First-principles data

crystal & symmetry & case & method & remark & hole effective mass (harmonic mean over directions) [m0] \\
\hline
MoSeTe & #6 & -0.8% (001) biaxial strain & vdW-DF-C09 & doubtful & 2.551 \\